[r2SCAN with HSE06 band edges] ordered Mg0.75Zn0.25S in P-43m, no. 215, Li_{Zn} defect: number of unpaired electrons in the +1 charge state = 0.00, number of unpaired electrons in the 0 charge state = 1, number of unpaired electrons in the -1 charge state = 0.00